DFT results

Within ωB97M-V/SMD//B3LYP-D4, the second intermediate in the aqueous cleavage of the Si-O bond of SiF3-OSi(CH3)3 (a cluster model of a silylated oxide or low-k film) by OH⁻ (3 further explicit waters, etchant at 1 mol/L, associative path; at this point: adduct) is found to have a Si-O WBO (bond to leaving group) of 0.61, an IAO partial charge of the central Si of 1.93 e and a q_IAO(leaving O) of -1.03 e.

the second intermediate in the aqueous cleavage of the Si-O bond of Si(OH)F2-OSi(OH)3 (a cluster model of SiO2) by HF2⁻ (3 further explicit waters, etchant at 1 mol/L, associative path; at this point: adduct) was studied in ωB97M-V/SMD//B3LYP-D4, where its Si-O WBO (bond to leaving group) equals 0.54, its IAO partial charge of the central Si equals 1.95 e and its q_IAO(leaving O) equals -1.05 e.

Within ωB97M-V/SMD//B3LYP-D4, the first transition state in the aqueous cleavage of the Si-O bond of Si(C(CH3)3)(OH)2-OSiH3 (a cluster model of a low-k film or a silane's monolayer) by OH⁻ (3 further explicit waters, etchant at 1 mol/L, associative path; at this point: Si-O forms) is found to have a Si-O WBO (bond to leaving group) of 0.62, an IAO partial charge of the central Si of 1.74 e, a q_IAO(leaving O) of -1.03 e and a WBI of the forming Si–O bond of 0.24.

the TS2 structure for aqueous-phase Si–O scission of Si(OH)2F-OSiH3 (a molecular model of SiO2) by the NH2O⁻ anion (3 further explicit waters, etchant at 1 mol/L, associative path; at this point: Si-O breaks) was studied in ωB97M-V/SMD//B3LYP-D4, where its Si-O WBO (bond to leaving group) equals 0.18, its IAO partial charge of the central Si equals 1.94 e and its q_IAO(leaving O) equals -1.03 e.

the third intermediate in the aqueous cleavage of the Si-O bond of SiF3-OSi(OH)3 (a cluster model of SiO2) by H2PO4⁻ (3 further explicit waters, etchant at 1 mol/L, associative path; at this point: adduct) was studied in ωB97M-V/SMD//B3LYP-D4, where its Si-O WBO (bond to leaving group) equals 0.56, its IAO partial charge of the central Si equals 1.93 e and its q_IAO(leaving O) equals -1.04 e.

Within ωB97M-V/SMD//B3LYP-D4, the second transition state in the aqueous cleavage of the Si-O bond of Si(CH=CH2)(OH)2-OSiH3 (a cluster model of a low-k film or a silane's monolayer) by water (3 further explicit waters, in pure water, associative path; at this point: Si-O breaks and H transfer) is found to have a Si-O WBO (bond to leaving group) of 0.40, an IAO partial charge of the central Si of 1.77 e and a q_IAO(leaving O) of -0.93 e.

Within ωB97M-V/SMD//B3LYP-D4, the fourth transition state in the aqueous cleavage of the Si-O bond of Si(OSiH3)2F-OSiH3 (a cluster model of SiO2) by water (helped by H3PO4) (3 further explicit waters, etchant at 1 mol/L, associative path; at this point: Si-O breaks) is found to have a Si-O WBO (bond to leaving group) of 0.18, an IAO partial charge of the central Si of 1.96 e and a q_IAO(leaving O) of -0.87 e.

Within ωB97M-V/SMD//B3LYP-D4, the second transition state in the aqueous cleavage of the Si-O bond of SiF2-O in the ring SiF2O(SiH2O)3 (a cluster model of SiO2) by OH⁻ (3 further explicit waters, etchant at 1 mol/L, associative path; at this point: Si-O breaks) is found to have a Si-O WBO (bond to leaving group) of 0.14, an IAO partial charge of the central Si of 2.01 e and a q_IAO(leaving O) of -1.04 e.

Within ωB97M-V/SMD//B3LYP-D4, the intermediate in the aqueous cleavage of the Si-O bond of Si(OH)F2-OH by water (3 further explicit waters, in pure water, associative path; at this point: adduct) is found to have a Si-O WBO (bond to leaving group) of 0.73, an IAO partial charge of the central Si of 1.98 e and a q_IAO(leaving O) of -0.92 e.

Within ωB97M-V/SMD//B3LYP-D4, the second transition state in the aqueous cleavage of the Si-O bond of Si(OSiH3)2(CH3)-OSiH3 (a cluster model of a low-k organosilicate) by water (helped by ethylenediamine) (3 further explicit waters, etchant at 1 mol/L, associative path; at this point: Si-O breaks) is found to have a Si-O WBO (bond to leaving group) of 0.20, an IAO partial charge of the central Si of 1.76 e and a q_IAO(leaving O) of -1.02 e.

Within ωB97M-V/SMD//B3LYP-D4, the first intermediate in the aqueous cleavage of the Si-O bond of SiF3-OAs(OH)2 (a cluster model of arsenic-doped oxide) by OH⁻ (3 further explicit waters, etchant at 1 mol/L, associative path; at this point: adduct) is found to have a Si-O WBO (bond to leaving group) of 0.69, an IAO partial charge of the central Si of 1.98 e and a q_IAO(leaving O) of -0.95 e.

Within ωB97M-V/SMD//B3LYP-D4, the third transition state in the aqueous cleavage of the Si-O bond of SiH3-OSiH3 (a cluster model of hydrogen silsesquioxane) by acid hydrolysis with H3O⁺ (3 further explicit waters, etchant at 1 mol/L, associative path; at this point: Si-O breaks and H transfer) is found to have a Si-O WBO (bond to leaving group) of 0.24, an IAO partial charge of the central Si of 0.98 e and a q_IAO(leaving O) of -0.86 e.